DFT results

compound; space group; case; method; remark; result; experiment
rhombohedral K4BeAs2; #166; -; AFQMC on cohesion (against r²SCAN+rVV10); -; correction by AFQMC to the cohesive energy -0.16 eV per atom; -
orthorhombic Zn4Si2O7(OH)2·H2O; #44; -; G₀W₀@r²SCAN, before the exciton; -; calculated band gap by G0W0, before the exciton 6.54 eV; -
Mg5Se4S; I-4; -; DFT-HSE06; -; calculated band gap 3.8 eV; -
beta-YDS; -; (20-1) slab; DFT-r2SCAN; -; surface energy 1.2 J/m2; -
Y3Zr2N4; P-3m1; -; the RPA on formation and cohesion (on r²SCAN's orbitals); from hcp Zr; formation energy by the RPA -1.63 eV per atom; -
double perovskite Ba2MnWO6; Fm-3m; -; r²SCAN+U; -; formation energy -2.8 eV/atom; -
glauberite (sodium calcium sulfate); -; -; DFT-r2SCAN; -; magnetic moment 0.0 μB/atom; -
orthorhombic Ti4CuO2; #63; -; PBEsol+DMFT at 600 K with a fixed double counting, paramagnetic; -; "paramagnet's gap by DMFT 0.0 eV; mass enhancement by DMFT 1.25; electronic heat capacity coefficient γ by DMFT, per formula unit 13.4 mJ/(mol K²); instantaneous local moment by DMFT 1.607 μB; lasting local moment by DMFT 0.20 μB"; -
tetragonal Cs2MgH4; #139; -; diffusion Monte Carlo on cohesion (with LDA's fixed nodes, against r²SCAN); -; correction by diffusion Monte Carlo to the cohesive energy 0.03 eV per atom; -
tetragonal Li5PS; #123; -; AFQMC on cohesion (against r²SCAN); -; correction by AFQMC to the cohesive energy 0.09 eV per atom; -
monoclinic MnCoSi2; #4; (10-1) slab, non-spin-polarized; DFT-PBEsol; -; work function 5.2 eV; -
hexagonal SiP (silicon monophosphide); #194; -; DFT-r2SCAN; -; "shear modulus 25 GPa; Young's modulus 59 GPa"; -
tetragonal Cu2InBS4; #121; -; DFT-r2SCAN; -; volume 17 Å³/atom; -
monoclinic GaAl2N3; #8; -; DD-RSH-CAM with spin-orbit coupling; -; calculated excess of the least direct gap over the band gap by DD-RSH-CAM 0.00 eV; -
hexagonal TiAuAl; #194; (0001) slab; DFT-r2SCAN; -; surface energy 1.5 J/m2; -
Cd2Si2AsP3; C2; -; AMSET (on r²SCAN's bands); -; "mobility of electrons in the cell 278.6 cm²/(V s); mobility of holes in the cell 282.7 cm²/(V s)"; -
CaNiAs2; Cmcm; -; DFT-r2SCAN; -; calculated band gap 0.0 eV; -
Ti2NbAl; Cmcm; -; DFT-r2SCAN; -; volume 17 Å³/atom; -
orthorhombic KLa2CuSe4; #63; -; r²SCAN+rVV10; -; "shear modulus 22 GPa; Young's modulus 57 GPa"; -
monoclinic GaPSe2S2; #14; (100) slab; DFT-r2SCAN; -; surface energy 0.0 J/m2; -
A-type yttrium(III) oxide; #164; -; evGW0 from r²SCAN; -; least direct gap by evGW0 6.72 eV; Y2O3 (cubic, Ia-3): band gap 5.6 eV
rhombohedral ordered Mg0.5Cd0.5O; #166; oxygen-site vacancy; r²SCAN, against HSE06's band edges; -; "defect's donor level, below the conduction-band bottom 0.65 eV; defect's deepest level, from the nearer band edge 0.88 eV"; -
Li2LaZn2Si2; R-3m; -; DFT-r2SCAN; -; magnetic moment 0.0 μB/atom; -
rhombohedral SrGe(BO3)2; #148; -; DFT-HSE06; -; calculated band gap 6.5 eV; -
monoclinic AlTa3O9; #15; -; derived from G₀W₀@HSE06; -; widening of HSE06's gap by G0W0 1.15 eV; -
LiGaSi2O6 clinopyroxene; #15; -; DFT-r2SCAN; -; "density 3.74 g/cm³; energy above competing phases 13 meV/atom; cohesive energy 5.79 eV/atom"; -
churchite-type YPO4·2H2O; -; -; r²SCAN+D3; -; exfoliation energy 50.2 meV/Å²; -
monoclinic RbCu2S3; #12; -; r²SCANh; the crystal is unstable; energy given off on taking up O2 10.85 eV per molecule; -
monoclinic Na3PdIn3O8; #12; -; DFT-r2SCAN; -; "shear modulus 50 GPa; Young's modulus 127 GPa"; -
monoclinic HfTi5N4; #12; -; PBEsol+DMFT at 600 K, paramagnetic; -; "mass enhancement by DMFT 1.20; electronic heat capacity coefficient γ by DMFT, per formula unit 15.5 mJ/(mol K²); instantaneous local moment by DMFT 1.56 μB; lasting local moment by DMFT 0.15 μB; paramagnet's gap by DMFT 0.0 eV"; -
AcNiGa3; I4mm; -; DFT-r2SCAN; -; "shear modulus 44 GPa; Young's modulus 113 GPa"; -
triclinic Bi4O7; #2; (110) slab; r²SCAN+rVV10; -; surface energy 0.6 J/m2; -